PBEsol ΔSCF on r2SCAN+rVV10 geometries run on bare Ru(0001) surface, surface Ru atom (bonded to 9 Ru, and to Cl of the adsorbate; level with the adsorbate-free surface's top heavy atom; one of 5 alike) beside reacted SiMeCl3 (split into CH3Cl2Si (on Ru) and Cl (on Ru)), coverage 0.99 per nm² (remark: its lab check passed, but had no case like this; other products may be lower) finished: core-level Ru 3d5/2 binding energy (from the Fermi level, calibrated to one measured line) = 279.78 eV, core-level Ru 3d5/2 binding-energy shift (relative to the substrate's own line) = -0.22 eV